DFT results

| crystal | case | functional | remark | energy of replacing N at the stoichiometric interface, relative to N2 and O2 at 0 K, uncorrected [eV per N replaced] |
|---|---|---|---|---|
| wurtzite-phase Al0.67Sc0.33N (0001) layer between two grounded Ti-terminated TiN (111) contacts | 8 cation planes thick, ordered alloy with zigzag chains of the rarer cation, rock-salt TiN strained to fit the film, abrupt single-domain model, with 1 N removed and 1 O added for each outermost cation at its top interface, polarized toward the top interface | r2SCAN+rVV10 | not checked against measurements; the electrode is strained by up to 5.6%; includes any change in the interface's reconstruction | -2.46 |
| wurtzite-phase Al0.67Sc0.33N(0001) layer between two platinum (111) contacts held at the same potential | 8 cation planes thick, ordered alloy with zigzag chains of the rarer cation, fcc Pt strained to fit the film, abrupt single-domain model, with 1 N removed and 1 O added for each outermost cation at its top interface, polarized toward the top interface | spin-polarized r2SCAN+rVV10 on geometries relaxed without spin | not checked against measurements; includes any change in the interface's reconstruction | -3.10 |